DFT (r2SCAN) gives Ge_Al in sapphire (Al2O3) (charge state +1) a distance from Ge to O (the 3 nearest O) of 1.85 Å, a stretching force constant between Ge and O (the 3 nearest O) of 11.5 eV/Å², a distance from Ge to O (the 4th to 6th nearest O) of 1.96 Å and a stretching force constant between Ge and O (the 4th to 6th nearest O) of 4.5 eV/Å².